DFT results

amorphous Si3N4 with 4.3 NH2 and 4.3 NH per nm², carrying the product of N-H* + Mo(NtBu)2(NMe2)2 → N-Mo(NtBu)2(NMe2)* + HNMe2, reaction Mo(NtBu)2(NMe2)* + H2 → MoH(NtBu)(NHtBu)(NMe2)*, surface cell area 2.33 nm²; r2SCAN+rVV10 (remark: one patch of a glass that a learned potential made; the slab has a lower form); Bader charge of the reacting Mo atom at the transition state: 2.31 e; Bader charge of the reacting N atom at the transition state: -1.21 e
silicon-doped wurtzite Al$_{0.75}$Sc$_{0.25}$N (12.5% of the cation sites) with 4.17% compensating cation vacancies, 0 GPa, Al$_{28}$Sc$_{12}$Si$_{6}$N$_{48}$ quasirandom supercell, single configuration; LDA (remark: the same calculation in r2SCAN+rVV10 missed its lab check); electromechanical coupling kt²: 17.2 %
NiSi2 [Fm-3m], randomly placed Ni vacancies, 2.9 per 100 lattice sites, or 9% of the Ni sites; r2SCAN on PBEsol geometries; rough share of the projected density of states at the Fermi level (on Ni): 63 %; rough share of the projected density of states at the Fermi level (on Si): 37 %
F-transfer step from adsorbed RuF₅ to the Ru(0001) surface, RuF₅* → RuF₄* + F*; RPBE//rev-vdW-DF2 (remark: this method puts whole depositions too far uphill); reaction energy (each species adsorbed separately): -0.24 eV
gas-phase reaction e + NbH → H⁺ + Nb + 2e; CCSD(T)//ωB97X-D3(BJ) (remark: not checked against measurements); thermochemical threshold energy at 0 K: 16.29 eV
gaseous BFBr2, name: dibromofluoroborane; ωB97M-V//ωB97X-D3(BJ); Br 4p share of the orbital emptied by vertical ionization: 99 %; root-mean-square radius of the orbital emptied by vertical ionization: 2.1 Å
hydrogenated amorphous silicon nitride (a-SiN:H, 20 at.% H, Si$_{44}$N$_{62}$H$_{26}$ supercell), reaction Si-H + NH3 → Si-NH2 + H2 of one molecule with one Si-H bond, one typical 1.48 Å bond, first coordination shell of the target Si: 1 × H at 1.48 Å and 3 × N at 1.73, 1.74, 1.81 Å, leaving H 1-fold coordinated by Si; rev-vdW-DF2 on r2SCAN+rVV10 geometries (remark: not checked against measurements; the glass is a bond-switching model; includes a lasting rearrangement of the glass); energy of the molecule beside the bond before it reacts (relative to the free gas and the empty glass): -0.08 eV
the gas-phase reaction GeF4(NHMe2) → GeF4 + HNMe2; ωB97M(2)//PBE0-D3(BJ) (remark: not checked against measurements); bond dissociation enthalpy at 298 K: 93.5 kJ/mol
Si(100)-(2×1) surface with every surface dimer terminated by one H per atom, etch step (*Si)SiCl3 + Cl(g) → *Si• + SiCl4(g) (Cl• breaking the last Si-Si back bond; once the site has reacted with 2 HCl), 1.18 nm² supercell; r2SCAN+rVV10 (remark: its electronic state is in doubt; the saddle covers only a later part of the step; without the halogen atom's spin-orbit coupling); zero-point correction to the transition-state energy (relative to the separated reactants): 0.00 eV
InGaZnO4 [P2/m], Sn on In's site next to Zn on Ga's site, Ga and Zn ordered in rows, charge +1, spin 1/2, on the In site with 6 O at a mean 2.19 Å, about Cs symmetry, nucleus: Sn with 6 O at 2.07 to 2.11 Å, part of the defect, 5.81 Å from the atom with the most spin; DD-PBE0 on HSE06 geometries (remark: the isotropic part lacks core polarization); isotropic ¹¹⁹Sn hyperfine coupling a: 3.56 MHz; axial ¹¹⁹Sn hyperfine coupling b (A∥ = a + 2b): -0.18 MHz
B-Nb2O5 [C2/c], interstitial Al; r2SCAN; Bader charge of the Al atom (defect charge +3): 2.60 e
Ag [#225], free-standing (111) slab, 4.98 nm thick,, 21 monolayers, 300 K, transport along [10$\bar{1}$]; PBEsol on rescaled r2SCAN geometries (remark: not checked against measurements); ballistic conductance per width: 57.7 G₀/nm; ballistic conductance per cross-sectional area: 0.910 ×10¹⁵ S/m²; ratio to the bulk's ballistic conductance per area: 0.983; ratio to the bulk's conductivity (at the same constant relaxation time): 0.937